Simulation summary

Compound	Symmetry	Case	Theory	Remark	Result
C	Fd-3m	S on C's site next to interstitial C, charge +1, spin 1/2, about C1 symmetry, nucleus: C with 4 C at 1.49 to 1.56 Å, 2.22 Å from the atom with the most spin	HSE06	-	isotropic ¹³C hyperfine coupling constant 34.2 MHz; anisotropic ¹³C HFC A_aniso (A∥ = A_iso + 2A_aniso) 3.54 MHz; spin density integrated over the atom's Voronoi cell 0.029 electrons; Ns↑ − Ns↓ in the atom's PAW sphere 0.005 electrons; atomic p spin population ρp (PAW sphere) 0.015 electrons
β-silicon carbide	-	Pt_Si defect, 3C polytype, charge 0, spin 1, about Cs symmetry, nucleus: C with 3 Si at 1.84 to 1.88 Å and 1 Pt at 2.04 Å, 2.04 Å from the atom with the most spin, mean of 2 alike	PBEsol on HSE06 geometries	the ground state is unsure	isotropic ¹³C hyperfine coupling constant 3.68 MHz; anisotropic ¹³C HFC A_aniso (A∥ = A_iso + 2A_aniso) 6.12 MHz; spin density integrated over the atom's Voronoi cell 0.162 electrons